1. chalcopyrite ZnSiP2 (I-42d), Cr on Zn's site: r2SCAN with HSE06 band edges unpaired-electron count n_unp at a net charge of +1 3, unpaired-electron count n_unp at a net charge of 0 4, unpaired-electron count n_unp at a net charge of -1 5